[PBEsol+D3] BaSiCl6 in Fm-3m: calculated direct band gap = 2.932 eV
[r²SCAN] tetragonal RuCo₈ in I4/mmm, tetragonal: ΔEf = 0.03 eV atom⁻¹